Simulation summary

crystal, space group, method, heat of formation [eV atom⁻¹]
monoclinic AlBeSiP3, #9, r2SCAN, -0.52